First-principles data

Task: estimate the PBEsol result for monoclinic (P21/c) ZrO2 with uncompensated vacancies on 3.12% of the O sites (clamped to the polar phase's (001) plane at 0% biaxial strain, in its own lowest orientation, Zr32O62 cell) (remark: not checked against measurements).
Answer: energy difference from the polar Pca2_1 film, E − E_film(Pca2_1) -39.0 meV per formula unit

Task: estimate the r2SCAN result for monoclinic HfO2, space group P21/c, doped with lanthanum (6.25% of cation sites) and containing 1.56% compensating oxygen vacancies (clamped to the polar phase's (111) plane at +1% biaxial strain, in its own lowest orientation, one quasi-random Hf30La2O63 cell) (remark: not checked against measurements).
Answer: energy difference from the polar Pca2_1 film, E − E_film(Pca2_1) 30.1 meV per formula unit

Q: What does r²SCAN+rVV10 give for tetragonal (P42/nmc) Hf0.5Zr0.5O2 with Sr on 3.12% of the cation sites and compensating vacancies on 1.56% of the O sites (clamped to the polar phase's (001) plane at -3% biaxial strain, in its own lowest orientation, one quasi-random Zr16Hf15SrO63 cell) (remark: this method missed its lab check)?
A: The energy difference from the polar Pca2_1 film, E − E_film(Pca2_1) is 13.0 meV per formula unit.

Q: What does r2SCAN give for La/Ta co-substituted Hf0.5Zr0.5O2 (monoclinic, P21/c) with cation fractions of 6.25% and 6.25%, respectively (clamped to the polar phase's (001) plane at -2% biaxial strain, in its own lowest orientation, one quasi-random Hf14Zr14La2Ta2O64 cell) (remark: not checked against measurements)?
A: The energy difference from the polar Pca2_1 film, E − E_film(Pca2_1) is -26.7 meV per formula unit.

Task: estimate the r2SCAN result for N-doped tetragonal (P42/nmc) HfO2 with N on 3.12% of anion sites and charge-compensating O vacancies on 1.56% of O sites (clamped to the polar phase's (111) plane at 0% biaxial strain, in its own lowest orientation, Hf32O61N2 cell) (remark: the same calculation in r2SCAN+rVV10 missed its lab check; the tetragonal cell is distorted, and is tetragonal only on average).
Answer: energy difference from the polar Pca2_1 film, E − E_film(Pca2_1) 56.7 meV per formula unit

Q: What does r2SCAN give for antipolar orthorhombic Pbca ZrO2 with a beryllium cation fraction of 3.12% and a compensating oxygen-vacancy concentration of 1.56% of O sites (clamped to the polar phase's (111) plane at +2% biaxial strain, in its own lowest orientation, one quasi-random Zr31BeO63 cell) (remark: not checked against measurements)?
A: The energy difference from the polar Pca2_1 film, E − E_film(Pca2_1) is 21.3 meV per formula unit.

Task: estimate the r2SCAN result for monoclinic (P21/c) HfO2 with Er on 6.25% of the cation sites and compensating vacancies on 1.56% of the O sites (clamped to the polar phase's (111) plane at +2% biaxial strain, in its own lowest orientation, one quasi-random Hf30Er2O63 cell) (remark: not checked against measurements).
Answer: energy difference from the polar Pca2_1 film, E − E_film(Pca2_1) -7.1 meV per formula unit

Q: What does LDA give for antipolar orthorhombic Pbca ZrO2 with a zinc cation fraction of 3.12% and a compensating oxygen-vacancy concentration of 1.56% of O sites (clamped to the polar phase's (111) plane at +2% biaxial strain, in its own lowest orientation, one quasi-random Zr31ZnO63 cell) (remark: not checked against measurements)?
A: The energy difference from the polar Pca2_1 film, E − E_film(Pca2_1) is 3.9 meV per formula unit.

Task: estimate the r²SCAN+rVV10 result for antipolar orthorhombic (Pbca) Hf0.5Zr0.5O2 with Ba on 3.12% of the cation sites and compensating vacancies on 1.56% of the O sites (clamped to the polar phase's (111) plane at +3% biaxial strain, in its own lowest orientation, one quasi-random Zr16Hf15BaO63 cell) (remark: not checked against measurements).
Answer: energy difference from the polar Pca2_1 film, E − E_film(Pca2_1) 2.4 meV per formula unit

Task: estimate the r²SCAN+rVV10 result for polar orthorhombic (Pca21) HfO2 with Sc on 6.25% of the cation sites and compensating vacancies on 1.56% of the O sites (clamped to the polar phase's (111) plane at -3% biaxial strain, in its own lowest orientation, one quasi-random Hf30Sc2O63 cell) (remark: not checked against measurements).
Answer: energy difference from the polar Pca2_1 film, E − E_film(Pca2_1) -1.6 meV per formula unit

Q: What does r²SCAN+rVV10 give for tetragonal (P42/nmc) Hf0.5Zr0.5O2 with uncompensated O vacancies on 1.56% of the O sites (clamped to the polar phase's (111) plane at 0% biaxial strain, in its own lowest orientation, one quasi-random Hf16Zr16O63 cell) (remark: this method missed its lab check)?
A: The energy difference from the polar Pca2_1 film, E − E_film(Pca2_1) is 52.1 meV per formula unit.

Q: What does HSE06 on r²SCAN+rVV10 geometries give for polar orthorhombic (Pca21) Hf0.5Zr0.5O2 with Ba on 6.25% of the cation sites and compensating vacancies on 3.12% of the O sites (clamped to the polar phase's (111) plane at -2% biaxial strain, in its own lowest orientation, one quasi-random Hf15Zr15Ba2O62 cell) (remark: not checked against measurements)?
A: The energy difference from the polar Pca2_1 film, E − E_film(Pca2_1) is 0.0 meV per formula unit.

Task: estimate the PBEsol result for antipolar orthorhombic Pbca ZrO2 with a gadolinium cation fraction of 12.5% and a compensating oxygen-vacancy concentration of 3.12% of O sites (clamped to the polar phase's (001) plane at 0% biaxial strain, in its own lowest orientation, one quasi-random Zr28Gd4O62 cell) (remark: not checked against measurements; a more distorted form of the stress-free polar phase is lower).
Answer: energy difference from the polar Pca2_1 film, E − E_film(Pca2_1) -11.8 meV per formula unit

Task: estimate the PBEsol result for tetragonal (P42/nmc) ZrO2 with Ce on 12.5% of the cation sites (clamped to the polar phase's (111) plane at 0% biaxial strain, in its own lowest orientation, one quasi-random Zr28Ce4O64 cell) (remark: the same calculation in r2SCAN+rVV10 missed its lab check).
Answer: energy difference from the polar Pca2_1 film, E − E_film(Pca2_1) 6.2 meV per formula unit

Task: estimate the LDA result for monoclinic HfO2, space group P21/c, doped with beryllium (3.12% of cation sites) and containing 1.56% compensating oxygen vacancies (clamped to the polar phase's (001) plane at +2% biaxial strain, in its own lowest orientation, one quasi-random Hf31BeO63 cell) (remark: not checked against measurements).
Answer: energy difference from the polar Pca2_1 film, E − E_film(Pca2_1) -88.0 meV per formula unit

Q: What does LDA give for antipolar orthorhombic Pbca HfO2 with a gadolinium cation fraction of 6.25% and a compensating oxygen-vacancy concentration of 1.56% of O sites (clamped to the polar phase's (111) plane at +2% biaxial strain, in its own lowest orientation, one quasi-random Hf30Gd2O63 cell) (remark: not checked against measurements)?
A: The energy difference from the polar Pca2_1 film, E − E_film(Pca2_1) is -8.8 meV per formula unit.

Task: estimate the HSE06 on r²SCAN+rVV10 geometries result for t-phase ZrO2 (P42/nmc) with 6.25% Nd (cation-site basis) and 1.56% compensating O vacancies (O-site basis) (clamped to the polar phase's (001) plane at 0% biaxial strain, in its own lowest orientation, one quasi-random Zr30Nd2O63 cell) (remark: the same calculation in r2SCAN+rVV10 missed its lab check).
Answer: energy difference from the polar Pca2_1 film, E − E_film(Pca2_1) 11.4 meV per formula unit

Q: What does HSE06 on r²SCAN+rVV10 geometries give for polar orthorhombic (Pca21) Hf0.5Zr0.5O2 with Ga on 12.5% of the cation sites and compensating vacancies on 3.12% of the O sites (clamped to the polar phase's (001) plane at 0% biaxial strain, in its own lowest orientation, one quasi-random Hf14Zr14Ga4O62 cell) (remark: not checked against measurements)?
A: The energy difference from the polar Pca2_1 film, E − E_film(Pca2_1) is 0.0 meV per formula unit.

Task: estimate the r2SCAN result for tetragonal (P42/nmc) ZrO2 with uncompensated O vacancies on 1.56% of the O sites (clamped to the polar phase's (001) plane at +2% biaxial strain, in its own lowest orientation, Zr32O63 cell) (remark: the same calculation in r2SCAN+rVV10 missed its lab check; the tetragonal cell is distorted, and is tetragonal only on average).
Answer: energy difference from the polar Pca2_1 film, E − E_film(Pca2_1) -29.3 meV per formula unit

Q: What does HSE06 on r²SCAN+rVV10 geometries give for Y-doped orthorhombic Pbcn HfO2 with 6.25% of cation sites doped and charge-compensating O vacancies on 1.56% of O sites (clamped to the polar phase's (111) plane at +3% biaxial strain, in its own lowest orientation, one quasi-random Hf30Y2O63 cell) (remark: not checked against measurements)?
A: The energy difference from the polar Pca2_1 film, E − E_film(Pca2_1) is 5.4 meV per formula unit.

Q: What does r²SCAN+rVV10 give for Pbca-Hf0.5Zr0.5O2 (antipolar orthorhombic polymorph) (clamped to the polar phase's (101) plane at +2% biaxial strain, in its own lowest orientation, one quasi-random Hf16Zr16O64 cell) (remark: not checked against measurements)?
A: The energy difference from the polar Pca2_1 film, E − E_film(Pca2_1) is -7.9 meV per formula unit.

Task: estimate the r²SCAN+rVV10 result for Y,Nb co-doped antipolar orthorhombic Pbca HfO2 with 6.25% Y and 6.25% Nb on the cation sites (clamped to the polar phase's (001) plane at 0% biaxial strain, in its own lowest orientation, one quasi-random Hf28Y2Nb2O64 cell) (remark: not checked against measurements).
Answer: energy difference from the polar Pca2_1 film, E − E_film(Pca2_1) -16.5 meV per formula unit

Q: What does r2SCAN give for Hf0.5Zr0.5O2 (polar orthorhombic, No. 29) doped with Al and Ta on 6.25% and 6.25% of the cation sites respectively (clamped to the polar phase's (001) plane at -2% biaxial strain, in its own lowest orientation, one quasi-random Hf14Zr14Al2Ta2O64 cell) (remark: not checked against measurements)?
A: The energy difference from the polar Pca2_1 film, E − E_film(Pca2_1) is -10.8 meV per formula unit.

Q: What does HSE06 on r²SCAN+rVV10 geometries give for tetragonal (P42/nmc) HfO2 with uncompensated O vacancies on 3.12% of the O sites (clamped to the polar phase's (001) plane at -2% biaxial strain, in its own lowest orientation, Hf32O62 cell) (remark: the same calculation in r2SCAN+rVV10 missed its lab check)?
A: The energy difference from the polar Pca2_1 film, E − E_film(Pca2_1) is 53.4 meV per formula unit.